{"compound": "Mg interstitial in a-Ru70Ta30", "system": "atom relaxed after insertion at the largest voids, unweighted mean over sites", "method": "DFT-r2SCAN", "remark": "not checked against measurements; a learned potential made the glass; other atoms move most in some hops; some hops don't start from their lowest state", "solution energy at the easiest hop's saddle (against bulk Mg) [eV]": 2.42}
{"compound": "N-incorporated SiO2 on the polar surfaces of 4H-SiC", "system": "Si atom (bonded to 2 O at 1.65 to 1.69 Å, 1 N at 1.76 Å and 1 C at 1.90 Å; 1.9 Å from the defect's centre; 2.1 Å into the amorphous SiO2 from the interface at the Si face (0001) of 4H-SiC) at an O vacancy (charge +1; spin moment 1 μB; 2.0 Å into the amorphous SiO2 from the interface at the Si face (0001) of 4H-SiC) in a stack", "method": "HSE06 ΔSCF", "remark": "atoms' shifts narrowly missed their lab check; one small model of the interface; the mean of any spin-split line; atoms move off their sites; the carrier is trapped on other atoms nearby; the frozen core made Si's shifts 12% too large in test molecules; includes this model's interface dipole", "core-level Si 2p binding-energy shift (relative to the mean line inside the 4H-SiC without the defect) [eV]": 1.78}
{"compound": "ZrO2 with the antipolar Pbca structure", "system": "on a (101) polar-phase template at -2% epitaxial strain, each phase in its own minimum-energy orientation", "method": "DFT-r2SCAN", "remark": "not checked against measurements", "energy relative to the polar Pca21 film [meV per formula unit]": -19.4}
{"compound": "breaking of the Si–N bond by two molecules of aqueous HF in a Si(NHSiH3)F2-NHSiH3 cluster representing silicon nitride", "system": "associative mechanism, 3 additional explicit waters, preformed etchant complex at 1 mol/L", "method": "PBE0-D3(BJ)/SMD//B3LYP-D4", "remark": "this method missed its lab check; ωB97M-V's Si-N barriers are far below those from measured etch rates", "Gibbs energy barrier at 25 °C (largest rise from the reactants or any minimum reached first) [kJ/mol]": 45.7, "log10 of the Eyring rate per bond in s⁻¹ (25 °C, 1 mol/L of preassociated etchant)": 4.8}
{"compound": "zinc-blende GaAs", "space_group": "F-43m", "system": "Si on As's site next to a vacancy of As, net spin 0 μB at charge +2 and 1 μB at charge +1", "method": "DD-r2SCAN", "remark": "one charge is never the lowest (negative U)", "transition level above valence band (+2/+1) [eV]": 0.40, "transition level below conduction band (+2/+1) [eV]": 0.95}
{"compound": "ruthenium monosilicide (RuSi)", "space_group": "#221", "system": "Pd(i) diffusion", "method": "RPBE on r2SCAN geometries", "remark": "not checked against measurements", "migration barrier (in all three dimensions) [eV]": 0.52, "solution energy at the highest saddle (against bulk Pd) [eV]": 7.35, "energy of the true interstitial above the lowest form, where it takes a host atom's site [eV]": 0.50, "migration barrier as a true interstitial, never resting on a host atom's site [eV]": 0.07}
{"compound": "zirconium silicate (ZrSiO4)", "space_group": "#141", "system": "Zr-site vacancy (VZr), charge -1, spin 1/2, about C1 symmetry, nucleus: O with 1 Si at 1.70 Å and 1 Zr at 2.38 Å, with the most spin", "method": "DFT-HSE06", "remark": "this charge is never the stable one; the state is in doubt", "isotropic ¹⁷O hyperfine coupling a [MHz]": -40.4, "axial ¹⁷O hyperfine coupling b (A∥ = a + 2b) [MHz]": -131, "quadrupole coupling eQVzz/h of ¹⁷O [MHz]": -14.8, "field-gradient asymmetry η": 0.36, "net spin on the atom (in its Voronoi cell) [electrons]": 0.888, "net s spin on the atom (in its PAW sphere) [electrons]": 0.011}
{"compound": "clean (110) facet of RuAl", "system": "ordered monolayer of the thiol C12H23F3S (R-SH → RS* + ½ H2, R = 12,12,12-trifluorododecyl), 3.19 molecules per square nanometre, with 2 in the computational cell", "method": "optB88-vdW on rev-vdW-DF2 geometries", "remark": "this kind of calculation missed its lab check; r2SCAN+rVV10's magnetism here may be an artefact; such changes were mostly too negative; noisy by about 0.05 eV", "change in work function on coating [eV]": -0.05}
{"compound": "Ni2Si", "space_group": "Pnma", "system": "Al migration by the vacancy mechanism, on Ni's site, paired with a vacancy of Ni, axes b < a < c, rich limits set by the pure elements or spontaneous vacancies, ignoring other compounds", "method": "optB86b-vdW on r2SCAN geometries", "remark": "the same calculation in r2SCAN missed its lab check; diffusion in real samples may be far faster", "activation energy of diffusion with equilibrium vacancies (Ni-rich) [eV]": 2.28, "activation energy of diffusion with equilibrium vacancies (Si-rich) [eV]": 1.47}
{"compound": "reaction ScCp3(g) + SiH3N(CH3)2(g) → ScSi(s) + 3 CpH(g) + CH3NCH2(g) + 1/2 H2(g)", "method": "RPBE//rev-vdW-DF2", "remark": "this method missed its lab check, putting depositions too far uphill", "electronic reaction energy [eV]": 2.00, "reaction free energy with each gas at 1 bar (200 °C) [eV]": 0.07, "reaction free energy with each gas at 1 bar (300 °C) [eV]": -0.31, "reaction free energy with each gas at 1 bar (400 °C) [eV]": -0.68}
{"compound": "pristine CoSi2(111) terminated by a complete Si–Co–Si triple layer", "system": "Cl atom (bonded to W; Cl-W 2.36 Å) of intact adsorbed WCl5, surface coverage 0.91 nm⁻²", "method": "r2SCAN on r2SCAN+rVV10 geometries", "remark": "may be in another magnetic state; at best metastable, as a reacted form is lower; a charge-transfer final state, so the main line may lie higher", "Bader charge of Cl (with the core hole, counting its charge) [e]": 0.02, "adsorbate's gain of Bader electrons with the core hole (which overstates the charge transfer)": 0.90}
{"compound": "hafnium diboride (HfB2)", "space_group": "#191", "system": "vacancy-mediated Mo diffusion, on the Hf sublattice, in a pair with one Hf vacancy", "method": "DFT-r2SCAN", "remark": "not checked against measurements; a lower path may be missing; activation energies built on it missed their lab check", "migration barrier (within the (001) plane) [eV]": 6.61, "top of the highest hop in which the guest moves (above the lowest guest-vacancy pair) [eV]": 6.61}
{"compound": "wet-etch reaction in which liquid water breaks the Si-Si bond of silicon modeled as a SiF3-SiH(SiH3)2 cluster", "system": "associative pathway in pure water, 3 extra explicit H2O", "method": "LC-ωPBE-D3(BJ)/SMD//B3LYP-D4", "remark": "this method missed its lab check", "Gibbs energy of the reactant complex relative to the separated reactants (25 °C) [kJ/mol]": 22.2, "Gibbs energy of the first transition state relative to the separated reactants (Si-O forms, 25 °C) [kJ/mol]": 26.7, "Gibbs energy of the first intermediate relative to the separated reactants (adduct, 25 °C) [kJ/mol]": 6.6, "Gibbs energy of the second transition state relative to the separated reactants (Si-O forms, 25 °C) [kJ/mol]": 39.8, "Gibbs energy of the second intermediate relative to the separated reactants (adduct, 25 °C) [kJ/mol]": 24.9, "Gibbs energy of the third transition state relative to the separated reactants (Si-O breaks and H transfer, 25 °C) [kJ/mol]": 37.2}
{"compound": "amorphous 3:2:1 indium-gallium-zinc oxide", "system": "In atom (bonded to 6 O at 2.13 to 2.34 Å), melt-quench model no. 7, without defects", "method": "HSE06 on r2SCAN geometries", "remark": "such values missed their lab check, which had only other elements; a learned potential made the glass; the sign means little, as η is near 1", "quadrupole coupling C_Q of ¹¹⁵In [MHz]": -85}
{"compound": "bare Ru(0001)", "system": "surface Ru atom (bonded to 9 Ru, and to N of the adsorbate; 0.1 Å above the adsorbate-free surface's top heavy atom) beside intact adsorbed (3-aminopropyl)triethoxysilane, coverage 0.63 per nm²", "method": "r2SCAN on r2SCAN+rVV10 geometries", "Bader charge of Ru (ground state) [e]": 0.10, "Bader charge of Ru (with the core hole, counting its charge) [e]": -0.18}
{"compound": "β-Si3N4(0001) with respective NH2 and NH surface densities of 6.0 and 6.0 nm⁻²", "system": "reaction N-H* + Ti(OMe)4 → N-Ti(OMe)3* + MeOH (first ligand exchange), A_cell = 1.50 nm²", "method": "HSE06-D3(BJ)//r2SCAN+rVV10", "remark": "not checked against measurements", "adsorption energy before reaction (negative if bound) [eV]": -0.93, "reaction energy (from the separated reactants to the separated products) [eV]": -0.12, "reaction energy (from the separated reactants to the adsorbed products, before desorption) [eV]": -0.56, "desorption energy of the gaseous product [eV]": 0.45}
{"compound": "Al_Si substitutional defect at the (111) twin boundary in MnP-type NiSi", "system": "one segregated atom for every 1.14 nm² of boundary", "method": "RPBE", "remark": "not checked against measurements", "segregation energy from a substitutional site in bulk NiSi (negative if bound) (most stable site) [eV]": 0.07}
{"compound": "the reaction Hf(NH2)Cp2Cl* → Hf(HCl)Cp2(NH)* on Hf/N-terminated HfN(100)", "method": "harmonic transition-state theory on r2SCAN+rVV10//rev-vdW-DF2", "remark": "the same calculation in rev-vdW-DF2 missed its lab check on barriers; the barrier may be far too high, as the path may not begin at the reactant's lowest pose; the path's real top is probably higher; probably too high; only an estimate, as no saddle converged; a reactant or product has no intact minimum", "log10 of the forward rate constant in s⁻¹ (200 °C)": -28.9, "log10 of the forward rate constant in s⁻¹ (300 °C)": -21.1, "log10 of the forward rate constant in s⁻¹ (400 °C)": -15.6}
{"compound": "V–O bond cleavage in VO(OH)2-OVO(OH)2 (a cluster model of V2O5) by F⁻ in aqueous solution", "system": "3 additional explicit water molecules, 1 M etchant, alternative to the lowest pathway found, incoming group binds to the metal first", "method": "ωB97M-V/SMD//B3LYP-D4", "remark": "this method missed its lab check; a structure keeps a stray imaginary mode; the metal has fewer neighbors than in many solids, so may react far more easily than its film; the metal may hold too few waters; ωB97M-V's barriers on metals are below measured ones; forms with a further bridge, which can be much lower, were left out", "Gibbs energy barrier at 25 °C (largest rise from the reactants or any minimum reached first) [kJ/mol]": 41.7}
{"compound": "gas-phase ion-pair formation e⁻ + SeH(OSiMe3) → Se(OSiMe3)⁺ + H⁻ + e⁻", "method": "ωB97M-V//ωB97X-D3(BJ)", "remark": "not checked against measurements", "thermochemical threshold energy at 0 K [eV]": 10.23}
{"compound": "bare Co(0001)", "system": "ordered monolayer of the phosphonic acid C7H9O3P (R-PO(OH)2 → RPO3H* + ½ H2, R = benzyl), 3.81 molecules per nm², 2 per cell", "method": "BEEF-vdW on rev-vdW-DF2 geometries", "remark": "this kind of calculation missed its lab check; such changes were mostly too negative", "change in work function on coating [eV]": -1.65}
{"compound": "gaseous BMe3(NHMe2)", "system": "name: (dimethylamine)trimethylboron", "method": "G0W0@ωB97X-D3(BJ)//ωB97X-D3(BJ)", "remark": "not checked against measurements", "binding energy of occupied level 13 (counted from the highest, with levels of like energy grouped) [eV]": 21.0, "binding energy of occupied level 14 (counted from the highest, with levels of like energy grouped) [eV]": 22.1, "binding energy of occupied level 15 (counted from the highest, with levels of like energy grouped) [eV]": 22.4, "binding energy of occupied level 16 (counted from the highest, with levels of like energy grouped) [eV]": 23.9, "binding energy of occupied level 17 (counted from the highest, with levels of like energy grouped) [eV]": 29.8}
{"compound": "hydroxylated MgO(111), with 13.1 bridging OH per nm²", "system": "recoil ejection of OH from the surface, 0.91 nm² cell, 0 K, initial velocity along the outward normal given to the whole OH unit, which is anchored by 3 O-Mg bonds and whose O sits 0.96 Å below the top atom", "method": "HSE06 on r2SCAN geometries", "remark": "not checked against measurements", "frozen-atom removal energy (to take neutral OH far away with every atom frozen) [eV]": 5.77}
{"compound": "near-interface V_S–H defect in an a-SiO2/ML MoS2 stack", "system": "at a depth of 1.5 Å in single-layer MoS2 from interface 1", "method": "TASK", "remark": "one site in one model; one charge is only metastable; the same calculation in HSE06 missed its lab check", "transition level above valence band of monolayer MoS2 (-1/-2) [eV]": 2.35}
{"compound": "HZO (HfZrO4)", "space_group": "#7", "system": "complex of a F substitutional on O and a F substitutional on O (FO–FO), polar orthorhombic phase, Hf and Zr in alternate (001) planes, charge -1, spin 1/2, on the O site with 1 Hf and 2 Zr at a mean 2.11 Å and the O site with 1 Hf and 2 Zr at a mean 2.11 Å, about C1 symmetry, nucleus: F with 1 Hf at 2.11 Å and 2 Zr at 2.14 to 2.32 Å, part of the defect, 2.32 Å from the atom with the most spin", "method": "DD-PBE0 on HSE06 geometries", "remark": "this charge is never the stable one", "isotropic ¹⁹F hyperfine coupling a [MHz]": 39.6, "axial ¹⁹F hyperfine coupling b (A∥ = a + 2b) [MHz]": 22.1, "net spin on the atom (in its Voronoi cell) [electrons]": 0.046}
{"compound": "wurtzite zinc oxide", "space_group": "#186", "system": "vanadium substitutional on Zn, charge state +1, S = 1, approximately C_3v symmetry", "method": "PBEsol on HSE06 geometries", "net spin on all the O atoms [electrons]": 0.20, "net spin on all the V atoms [electrons]": 1.67, "net spin on all the Zn atoms [electrons]": 0.13}
{"compound": "hexagonal gallium nitride", "system": "complex of an As substitutional on N and a Be interstitial (As(N)–Be(i)), charge +2, atom: Be with 3 N at 1.71 Å and 6 Ga at 2.27 to 2.59 Å, part of the defect", "method": "r2SCAN ΔSCF", "remark": "such values missed their lab check, which had only other elements; functionals differ on Be's initial-state shifts", "initial-state part of the Be 1s shift (relative to Be on Ga's site at charge -1) [eV]": 3.12, "final-state (screening) part of the Be 1s shift (relative to Be on Ga's site at charge -1) [eV]": -0.15}
{"compound": "polar orthorhombic (Pca21) HfO2 with Sc on 6.25% of the cation sites and compensating vacancies on 1.56% of the O sites", "system": "clamped to the polar phase's (001) plane at -2% biaxial strain, in its own lowest orientation, one quasi-random Hf30Sc2O63 cell", "method": "HSE06 on r2SCAN+rVV10 geometries", "remark": "not checked against measurements", "highest filled level relative to the polar Pca21 film's (aligned at the anions) [eV]": -0.09, "lowest empty level relative to the polar Pca21 film's (aligned at the anions) [eV]": -0.03}
{"compound": "prereaction adduct in the vapor-phase silylation YCl3 + SiH2Cl2 → Y(SiHCl2)Cl2 + HCl", "system": "in the singlet electronic state", "method": "PW6B95-D3(BJ)//ωB97X-D3(BJ)", "remark": "not checked against measurements", "enthalpy at 298 K relative to the separated reactants [kJ/mol]": -64.9}
{"compound": "dissociation of adsorbed cyclo[C(CH3)CH2CH2CH2CH] into adsorbed cyclo[C(CH3)CH2CH2CHCH] and adsorbed H on the Si-terminated ZrSi2(021) slab (axis convention c < a < b)", "method": "RPBE//rev-vdW-DF2", "energy of the transition state relative to the gas-phase reactant [eV]": 1.35}
{"compound": "bixbyite In2O3", "space_group": "Ia-3", "system": "N on O's site next to Zn on In's site, charge +3, spin 1/2, on the In site with 6 O at a mean 2.19 Å, about C1 symmetry, nucleus: In with 6 O at 2.11 to 2.36 Å, 3.43 Å from the atom with the most spin", "method": "DFT-HSE06", "quadrupole coupling eQVzz/h of ¹¹⁵In [MHz]": 255, "field-gradient asymmetry η": 0.26, "net spin on the atom (in its Voronoi cell) [electrons]": 0.005, "net s spin on the atom (in its PAW sphere) [electrons]": 0.001, "net p spin on the atom (in its PAW sphere) [electrons]": 0.002, "net d spin on the atom (in its PAW sphere) [electrons]": 0.002}
{"compound": "clean Si(001)-2×1", "system": "band of the Si-H stretch of SiH bonded to B, C and two Si (one mode per cell) at the reacting site after the step BH3(g) → BH2* + H* (at the two atoms of one dimer (bare Si and bare C)), 2.4 nm² cell", "method": "rev-vdW-DF2", "remark": "not checked against measurements; the product may have lower forms", "infrared intensity (per cell, field normal to the surface) [km/mol]": 11}